Simulation summary

r2SCAN predicts that Cu6TiVSe8 (space group P-4m2) has a number of electrons in occupied 4p states per Se atom of 4.6 and a DOS-weighted average of E − EF over occupied Se 4p states of -3.04 eV.
r²SCAN+U gives CoFe2(AsO4)2(OH)2·4H2O (space group P21/c) a number of electrons in occupied 3d states per Co atom of 7.2, an occupied Co 3d band center relative to the valence band maximum of -1.93 eV, a number of electrons in occupied 3d states per Fe atom of 5.6, an occupied Fe 3d band center relative to the valence band maximum of -6.21 eV, a number of electrons in occupied 1s states per H atom of 0.3 and an occupied H 1s band center relative to the valence band maximum of -7.29 eV.
r²SCAN+rVV10 gives Y₇CoI₁₂ (space group #148) a number of electrons in occupied 4d states per Y atom of 2.0, a number of electrons in occupied 3d states per Co atom of 7.8, an occupied Co 3d band center relative to the valence band maximum of -1.65 eV, a number of electrons in occupied 5p states per I atom of 5.3 and an occupied I 5p band center relative to the valence band maximum of -4.24 eV.
r²SCAN+rVV10 predicts that C16H12N2 (space group P21/c) has a number of electrons in occupied 2p states per C atom of 2.8, an occupied C 2p band center relative to the valence band maximum of -4.95 eV, a number of electrons in occupied 1s states per H atom of 0.7, an occupied H 1s band center relative to the valence band maximum of -5.41 eV, a number of electrons in occupied 2p states per N atom of 3.6 and an occupied N 2p band center relative to the valence band maximum of -3.39 eV.
r²SCAN+rVV10 predicts that Na₃CePu₂Se₆ (space group #12) has a number of electrons in occupied 5d states per Ce atom of 1.8, a number of electrons in occupied 4f states per Ce atom of 1.2, an occupied Ce 4f band center relative to the valence band maximum of -0.23 eV, a number of electrons in occupied 6d states per Pu atom of 2.0, a number of electrons in occupied 5f states per Pu atom of 5.3 and an occupied Pu 5f band center relative to the valence band maximum of -1.12 eV.
r2SCAN predicts that TmScO₂Se (space group #11) has a number of electrons in occupied 4p states per Se atom of 4.9 and an occupied Se 4p band center relative to the valence band maximum of -1.63 eV.
r2SCAN gives Y₂NiSb₂ (space group #194) a number of electrons in occupied 4d states per Y atom of 2.0, a number of electrons in occupied 3d states per Ni atom of 9.0, a DOS-weighted average of E − EF over occupied Ni 3d states of -1.51 eV, a number of electrons in occupied 5s states per Sb atom of 1.5, a DOS-weighted average of E − EF over occupied Sb 5s states of -9.72 eV and a number of electrons in occupied 5p states per Sb atom of 3.9.
r²SCAN+rVV10 predicts that Ba₂AlSbS₅ (space group #62) has a number of electrons in occupied 5p states per Ba atom of 6.0, an occupied Ba 5p band center relative to the valence band maximum of -11.93 eV, a number of electrons in occupied 3p states per Al atom of 1.8, a number of electrons in occupied 5s states per Sb atom of 1.8, an occupied Sb 5s band center relative to the valence band maximum of -7.64 eV and a number of electrons in occupied 5p states per Sb atom of 2.4.
r2SCAN predicts that La5In4Ge (space group P4/mmm) has a number of electrons in occupied 5d states per La atom of 2.2, a DOS-weighted average of E − EF over occupied La 5d states of -1.88 eV, a number of electrons in occupied 4f states per La atom of 0.2, a DOS-weighted average of E − EF over occupied La 4f states of -1.07 eV, a number of electrons in occupied 5s states per In atom of 1.2 and a DOS-weighted average of E − EF over occupied In 5s states of -5.37 eV.
r²SCAN+rVV10 predicts that Y2Ag3SnTe6 (space group C2/m) has a number of electrons in occupied 4d states per Ag atom of 9.9, a DOS-weighted average of E − EF over occupied Ag 4d states of -4.02 eV, a number of electrons in occupied 4d states per Y atom of 1.9, a number of electrons in occupied 5s states per Sn atom of 1.7, a DOS-weighted average of E − EF over occupied Sn 5s states of -6.42 eV and a number of electrons in occupied 5p states per Sn atom of 2.0.
r²SCAN+rVV10 gives Y₄P₂Se (space group #166) a number of electrons in occupied 4d states per Y atom of 2.0, a DOS-weighted average of E − EF over occupied Y 4d states of -2.75 eV, a number of electrons in occupied 3p states per P atom of 3.9, a DOS-weighted average of E − EF over occupied P 3p states of -3.19 eV, a number of electrons in occupied 4p states per Se atom of 4.7 and a DOS-weighted average of E − EF over occupied Se 4p states of -4.61 eV.
r2SCAN gives double perovskite K₂LiInF₆ a number of electrons in occupied 2p states per F atom of 5.7 and an occupied F 2p band center relative to the valence band maximum of -0.93 eV.
r2SCAN predicts that LaAg₁₂ (space group #139) has a number of electrons in occupied 5d states per La atom of 2.2, a DOS-weighted average of E − EF over occupied La 5d states of -2.39 eV, a number of electrons in occupied 4f states per La atom of 0.1, a DOS-weighted average of E − EF over occupied La 4f states of -2.20 eV, a number of electrons in occupied 4d states per Ag atom of 9.9 and a DOS-weighted average of E − EF over occupied Ag 4d states of -4.81 eV.
r²SCAN+rVV10 predicts that ordered Mg₀.₅Hg₀.₅Te (space group #160) has a number of electrons in occupied 5d states per Hg atom of 10, an occupied Hg 5d band center relative to the valence band maximum of -6.69 eV, a number of electrons in occupied 5s states per Te atom of 1.9, an occupied Te 5s band center relative to the valence band maximum of -10.89 eV, a number of electrons in occupied 5p states per Te atom of 5.1 and an occupied Te 5p band center relative to the valence band maximum of -2.06 eV.
r2SCAN predicts that V₆Zn₇ (space group #166) has a number of electrons in occupied 3d states per V atom of 4.1, a DOS-weighted average of E − EF over occupied V 3d states of -1.40 eV, a number of electrons in occupied 3d states per Zn atom of 9.9 and a DOS-weighted average of E − EF over occupied Zn 3d states of -7.51 eV.
r2SCAN predicts that Sr₂Zn₁₅Al₂ (space group #166) has a number of electrons in occupied 3d states per Zn atom of 10, a DOS-weighted average of E − EF over occupied Zn 3d states of -7.74 eV, a number of electrons in occupied 3p states per Al atom of 3.3 and a DOS-weighted average of E − EF over occupied Al 3p states of -3.70 eV.